Calculated properties

Crystal & System & Theory & Remark & Result \\
\hline
pristine (0001) facet of alpha-Al₂O₃ & band of the antisymmetric deformation of CH3 bonded to Si (the lower in wavenumber of 2 such; 5 modes per cell) at the reacting site after the step SiMe3Cl → SiMe3* + Cl*, lateral cell size 1.4 nm² & rev-vdW-DF2 & not checked against measurements; other bonds also changed, which the equation doesn't show; the product may have lower forms & IR intensity per cell with the field normal to the surface 8.3 km/mol \\
CH₃ on Al/Ni-terminated NiAl(110) in the presence of preadsorbed Al(CH₃) (5.3 × 10¹⁴ cm⁻²) & simulation cell of 0.94 nm² in the surface plane & RPBE//rev-vdW-DF2 & the same calculation in rev-vdW-DF2 missed its lab check on clean surfaces & adsorbate binding energy (negative = attractive) -0.92 eV; adsorption energy penalty vs. the clean surface (positive = weaker binding) 0.20 eV \\
fluorinated wurtzite-phase ZnO(101̄0) carrying 11.9 F/nm² & Cl atom (bonded to Hf; Cl-Hf 2.33 Å) of intact adsorbed HfCl4, adsorbate coverage of 0.75 per nm² & PBEsol ΔSCF on r2SCAN+rVV10 geometries & not checked against measurements; the surface is metastable, as it has a lower form; at best metastable, as a reacted form is lower; a bond of the surface opens & ΔBE(Cl 2p3/2) vs. Cl bonded to Hf in HfCl₄(g) -1.25 eV \\
V_O near the SiO₂/4H-SiC interface, polar (0001) and (000-1) faces & 2.6 Å into the amorphous SiO2 from interface 2, the C face, (000-1), of 4H-SiC against SiO2, total charge 0, reaction: Si-Si + H2 → Si-H + H-Si & HISS & one path at one site in one model; not checked against measurements & forward energy barrier 2.10 eV; E_a,rev 3.89 eV; E_FS − E_IS -1.80 eV \\
α-cristobalite SiO2(101) with 2.4 OSiMe3 and 2.4 OH per nm² & Zr atom (in a molecule with no bond to the surface; bonded to 4 N) of intact adsorbed Zr(NEtMe)4, coverage 0.61 per nm² & HSE06 ΔSCF on r2SCAN+rVV10 geometries & its lab check passed, but had no case like this; one of several forms of this termination; its calibration, in a metal, may not carry over; less sure for a transition metal in a compound & Zr 3d5/2 binding energy (referenced to the vacuum level of the adsorbate-free surface, calibrated to one measured line) 184.54 eV \\
amorphous Ga-Zn oxide (Ga:Zn = 1:2) & Zn atom (bonded to 4 O; 3.65 Å from the defect) at an O vacancy with one H 4.0 Å away (charge -1; as H on metal; the missing O was bonded to 1 Ga and 2 Zn; the metals nearest to the vacant site are Zn at 1.4 Å, Zn at 1.7 Å, Ga at 2.1 Å, Ga at 3.1 Å and Zn at 3.2 Å) & HSE06 on r2SCAN geometries & such values missed their lab check; a learned potential made the glass; metals trap two of the electrons, and in HSE06 such forms are almost never as stable as charge +1 & ⁶⁷Zn quadrupolar coupling constant C_Q 19.8 MHz \\
aminated monoclinic HfO₂(001) with 3.8 × 10¹⁴ cm⁻² bridging NH₂ and 3.8 × 10¹⁴ cm⁻² bridging OH & F atom (in C5HF6O2; bonded to C; one of 6 alike) of reacted hexafluoroacetylacetone (enol) (split into C5HF6O2 (on Hf) and H (on O)), adsorbate coverage of 0.95 per nm² & HSE06 ΔSCF on r2SCAN+rVV10 geometries & its lab check passed, but had no case like this; the surface is metastable, as it has a lower form; other products may be lower & F 1s binding energy (referenced to the vacuum level of the adsorbate-free surface, calibrated to one measured line) 692.82 eV \\
reaction Zr(CH3O)(MeCp)(CH3)* → Zr(CH3O)(MeCp)* + CH3* on Si-terminated ZrSi2(021) (axes c < a < b) & - & harmonic transition-state theory on rev-vdW-DF2 & this method missed its lab check on barriers; DFT didn't follow the whole path & log10(k_f/s⁻¹) at 200 °C 9.0; log10(k_f/s⁻¹) at 300 °C 9.6; log10(k_f/s⁻¹) at 400 °C 10.0; log₁₀(k_−1/s⁻¹), reverse step, per site with θ = 1 for each reacting adsorbate, T = 300 °C 0.4 \\